DFT results

1. Ta2O5 [Cmmm], (100) surface, 3.9 Å film: GGA-PBE VBM depth below vacuum 6.8 eV